According to DFT-r2SCAN, Nb substituting for Al (Nb_Al) in rhombohedral perovskite AlLaO3 has a QTAIM charge of the Nb atom with the defect in the +2 charge state of 2.84 e, a QTAIM charge of the Nb atom with the defect in the +1 charge state of 2.48 e, a QTAIM charge of the Nb atom with the defect in the 0 charge state of 2.12 e and a QTAIM charge of the Nb atom with the defect in the -1 charge state of 1.78 e.